First-principles data

## Ga dangling bond (backed by two As and one O) with added OH near the interface of Al2O3 on Ga-terminated GaAs(001), GaAs side of interface 2 with Al2O3 (lower GaAs(001) face, cation-terminated), distance 0.5 Å
HISS results
remark: one site in one model; shallow levels aren't counted; a lower structure may be missing
stable charge state across the GaAs band gap: 0.00 e